Simulation summary

Q: What does HSE06 on r2SCAN+rVV10 geometries give for a rock-salt MgO supercell with 4 of its 16 Mg atoms replaced by Be (single SQS, relaxed to zero stress) (remark: not checked against measurements)?
A: The energy with respect to 0.75 rock-salt MgO + 0.25 wurtzite BeO is 290.7 meV per formula unit.

Q: What does rev-vdW-DF2//r2SCAN+rVV10 give for CoCp(CO)2 adsorbed on fluorinated monoclinic HfO2(-111), with 18.3 F per nm² (coverage 0.76 per nm², intact) (remark: not checked against measurements; the surface is metastable, as it has a lower form; a bond of the surface opens)?
A: The adsorbate binding energy E$_b$ (more negative = stronger binding) is -0.69 eV.

Task: estimate the harmonic transition-state theory on optB88-vdW//rev-vdW-DF2 result for acac* + CH$_3$CH$_2$OH* → Hacac* + CH$_3$CH$_2$O* on Rh(111) (Hacac: acetylacetone (enol), acac: acetylacetonate) (remark: the same calculation in rev-vdW-DF2 missed its lab check on barriers).
Answer: log10 of the reverse reaction rate per site in s⁻¹ at unit coverages and 300 °C 11.7

Q: What does r2SCAN give for an O atom (bonded to 2 Ga and 1 Zn; 2.47 Å from the defect) at interstitial H (charge -1; as H on metal; nearest metals Ga at 1.8 Å, In at 2.0 Å, Zn at 2.4 Å, In at 2.5 Å and Ga at 2.8 Å) in amorphous In-Ga-Zn-O (In:Ga:Zn = 3:2:1) (remark: such values missed their lab check; a learned potential made the glass; usually not the lowest form at this charge; includes a lasting rearrangement of the glass; the sign means little, as η is near 1)?
A: The C_Q(¹⁷O) is -3.70 MHz and the quadrupolar asymmetry is 0.94.

Task: estimate the RPBE//rev-vdW-DF2 result for 1,3-CHD(ads) on Ru(10-11) (chd: 1,3-cyclohexadiene) (remark: the same calculation in rev-vdW-DF2 missed its lab check on binding energies; some starts fell apart, so it may be short-lived).
Answer: harmonic-oscillator adsorption free energy at 10 Pa, 200 °C 0.44 eV, harmonic-oscillator adsorption free energy at 10 Pa, 300 °C 0.74 eV and harmonic-oscillator adsorption free energy at 10 Pa, 400 °C 1.03 eV

Task: estimate the B2GP-PLYP-D3(BJ)//ωB97X-D3(BJ) result for the gas-phase dissociative electron attachment e⁻ + APTES → CH3CH2OSi(OCH2CH3)CH2CH2CH2NH2 + OEt⁻ (parent molecule: (3-aminopropyl)triethoxysilane) (remark: not checked against measurements).
Answer: thermochemical threshold at 0 K 3.56 eV

Task: estimate the ωB97M-V//ωB97X-D3(BJ) result for the gas-phase dissociation InMe2(NMe2) → InMe(NMe2) + CH3 (remark: not checked against measurements).
Answer: bond strength (BDE, 0 K) 2.78 eV

Q: What does r2SCAN on r2SCAN+rVV10 geometries give for intact adsorbed HfCl4 on Mo(110), with half a layer of O in threefold hollows (2×1) (coverage 0.89 per nm²) (remark: at best metastable, as a reacted form is lower)?
A: The Φ (with adsorbate) is 5.62 eV.

Task: estimate the transition-state theory on rev-vdW-DF2//r2SCAN+rVV10 result for pentakis(dimethylamido)tantalum adsorbed on bare Cu(111) (0.88 nm² cell) (remark: this method missed its lab check on desorption; crowded by its periodic images).
Answer: Arrhenius desorption activation energy of the intact molecule at 250 °C 1.00 eV, log10 of the rate coefficient for molecular desorption in s⁻¹ at 150 °C 6.3, log10 of the rate coefficient for molecular desorption in s⁻¹ at 250 °C 8.6, log10 of the rate coefficient for molecular desorption in s⁻¹ at 350 °C 10.1 and log10 of the rate coefficient for molecular desorption in s⁻¹ at 450 °C 11.2

Q: What does r2SCAN + transition-state theory give for H at an interstitial site in amorphous In-Ga oxide (In:Ga = 2:1 at. ratio) (180-atom cell, configuration 5) (remark: a learned potential made the glass; not checked against measurements)?
A: The D(H⁺)/D(D⁺) at 100 °C is 2.1, the D(H⁺)/D(D⁺) at 200 °C is 1.7, the D(H⁺)/D(D⁺) at 300 °C is 1.6 and the D(H⁺)/D(D⁺) at 400 °C is 1.5.

Task: estimate the DD-RSH-CAM result for a Cr substitutional on Ge (CrGe) in cristobalite-like germanium diselenide (I-42d).
Answer: Cr–Se nearest-neighbour bond length for charge +1 2.43 Å, off-center displacement of Cr (charge state +1) 0.01 Å, Cr–Se nearest-neighbour bond length for charge 0 2.36 Å, off-center displacement of Cr (charge state 0) 0.01 Å, Cr–Se nearest-neighbour bond length for charge -1 2.41 Å and off-center displacement of Cr (charge state -1) 0.23 Å

Q: What does rev-vdW-DF2//r2SCAN+rVV10 give for the reaction [C2H3O2]* + HfCl4 → Cl* + [C2H3O2]HfCl3* at a full inhibitor layer of acetic acid (bound by AcOH + OH* → C2H3O2* + H2O; 4.1 per nm²) on model native oxide of Mo: a-MoO$_3$, 4.1 OH nm⁻² (A = 1.46 nm² per cell) (remark: not checked against measurements; a lower path may exist; a structure isn't fully relaxed; from a constrained structure, not a true saddle; one patch of a glass that a learned potential made; other bonds change too; the reference layer relaxed to a lower form)?
A: The saddle-point energy relative to the isolated reactants is -0.27 eV and the activation barrier relative to the adsorbed state is 0.75 eV.

Q: What does ωB97M-V//ωB97X-D3(BJ) give for gas-phase Ru(CO)$_2$(NH$_3$)⁺ production via e⁻ + Ru(CO)$_3$(NH$_3$) → Ru(CO)$_2$(NH$_3$)⁺ + CO + 2e⁻ (remark: not checked against measurements; far from the other functionals)?
A: The thermochemical threshold at 0 K is 7.93 eV.

Task: estimate the LAK on r2SCAN geometries result for the 24 Zn atoms in amorphous form of InGaZnO$_4$ (non-defective cell, melt-quench realization 5) (remark: such values missed their lab check; a learned potential made the glass).
Answer: mean absolute ⁶⁷Zn NQCC (C_Q) over all Zn nuclei 19.8 MHz, magnitude of the ⁶⁷Zn quadrupole coupling constant C_Q averaged over the 13 atoms with 4 O nearest neighbors 21.6 MHz and magnitude of the ⁶⁷Zn quadrupole coupling constant C_Q averaged over the 10 atoms with 5 O nearest neighbors 18.0 MHz

Task: estimate the HSE06 on r2SCAN geometries result for a Ga atom (neighbours O at 1.81, 1.84 and 1.99 Å; nearest metal Zn at 2.68 Å; 1.67 Å from the defect) with the most spin in its sphere at an O vacancy holding one H (charge 0; as H on metal; the missing O was bonded to 3 Ga; nearest metals Ga at 1.7 Å, Ga at 1.9 Å, Ga at 2.1 Å, Zn at 2.6 Å and Zn at 3.4 Å) in amorphous Ga-Zn-O with Ga:Zn = 1:2 (remark: not checked against measurements; a learned potential made the glass; it may ionize in a larger cell; this method's Ga and In couplings were 30 to 70% too small in two measured radicals; the isotropic part lacks core polarization; this form is never the stable one in HSE06).
Answer: isotropic component of the ⁶⁹Ga hyperfine coupling tensor 2219 MHz, gallium-69 principal hyperfine value of least magnitude 2145 MHz, principal ⁶⁹Ga hyperfine coupling constant of intermediate magnitude 2149 MHz and ⁶⁹Ga HFC tensor principal value of greatest magnitude 2364 MHz

Task: estimate the LDA on r2SCAN+rVV10 geometries result for a β-Ga$_2$O$_3$ film (C2/m phase, (-201) orientation, free-standing, 6 cation layers) (indexing cell 12.2 × 3.0 × 5.8 Å, surface cell 2×1, H$_2$O coverage per face: 1 per 45 Å²) (remark: not checked against measurements; sensitive to the arrangement of H).
Answer: magnitude of the vacuum-level offset between the two faces 0.01 eV

Task: estimate the r2SCAN on r2SCAN+rVV10 geometries result for a surface Al atom (bonded to 5 O, and to O of the adsorbate; 1.9 Å below the adsorbate-free surface's top heavy atom) beside intact adsorbed benzaldehyde on amorphous Al2O3 with 7.2 OH per nm² (coverage 0.90 per nm²) (remark: one small patch, and a learned potential made the glass; the surface is metastable, as it has a lower form).
Answer: ground-state Bader charge of Al 2.52 e and net Bader charge of the core-ionized aluminum atom, core-hole charge included 2.97 e

Q: What does ωB97M-V//PBE0-D3(BJ) give for the gas-phase reaction AlH2(dmap) → AlH2(CH3N(CH2)CH3) + CH3CHO (dmap: 1-dimethylamino-2-propoxide) (remark: not checked against measurements)?
A: The molar reaction enthalpy at 298 K is 250.4 kJ mol⁻¹.

Task: estimate the CCSD(T)//ωB97X-D3(BJ) result for cleavage of the TaF–O bond in gas-phase TaOF (remark: not checked against measurements; spin-contaminated).
Answer: bond strength (BDE, 0 K) 7.83 eV

Task: estimate the HSE06//r2SCAN+rVV10 result for monolayer MoS$_2$ with 8.6 × 10¹⁴ cm⁻² of adsorbed hydrogen (surface area of 1.40 nm² per cell) (remark: a rebuilt layer, which a real surface needn't reach).
Answer: vacuum level shift relative to the unmodified surface, referenced to the electrostatic potential deep in the slab -0.39 eV

Q: What does r2SCAN+rVV10 give for the band of the antisymmetric Si-O stretch of O bonded to two Si (one mode per cell) at the reacting site after the step O-H* + SiMe3Cl → O-SiMe3* + HCl on amorphous SiO$_2$ with 4.1 OH/nm² (in-plane cell area of 1.5 nm²) (remark: such values missed their lab check in r2SCAN+rVV10; one small patch, and a learned potential made the glass; the product may have lower forms)?
A: The harmonic normal-mode frequency is 1129 cm^-1 and the harmonic frequency of the deuterated isotopologue (D replacing H) is 1129 cm^-1.

Q: What does HSE06 give for substitutional Au (AuGe) in germanium (Ge) (net spin moment: 0 μB for charge +1, 1 μB for charge 0) (remark: the spin is unsure; such barriers missed their lab check, and real ones can be far lower)?
A: The activation barrier for capture of an electron at charge +1, Marcus model is 2.14 eV and the Marcus hole-capture barrier, q = 0 is 0.00 eV.

Task: estimate the r2SCAN result for a Zn atom (bonded to 4 O; 3.39 Å from the defect) at an O vacancy (charge 0; the missing O was bonded to 3 Ga; nearest metals Ga at 1.5 Å, Ga at 1.7 Å, Ga at 2.6 Å, Ga at 3.4 Å and Zn at 3.4 Å) in amorphous In-Ga-Zn-O (In:Ga:Zn = 1:2:1) (remark: such values missed their lab check; a learned potential made the glass; the sign means little, as η is near 1).
Answer: ⁶⁷Zn C_Q 24.0 MHz and quadrupolar asymmetry 0.96

Task: estimate the harmonic transition-state theory on optB88-vdW//rev-vdW-DF2 result for SiH$_2$Cl$_2$* dissociation to SiH$_2$Cl* + Cl* over Br-precovered (8.8 nm⁻²), Si-terminated C54-TiSi$_2$(111) (in-plane cell area 1.36 nm²) (remark: the same calculation in rev-vdW-DF2 missed its lab check on clean surfaces' barriers; the layer has a lower arrangement that the search missed; the surface itself rearranges; counts from the reactant's rearranged layer; the top may be too high, as its layer is in a higher form than the reactant's; the search may have missed a lower arrangement of the layer; may include a further rebuilding of the surface; the layer is metastable; only an estimate, as no saddle converged).
Answer: log10 of the reactive sticking coefficient at 300 °C, neglecting site blocking by the layer -26.9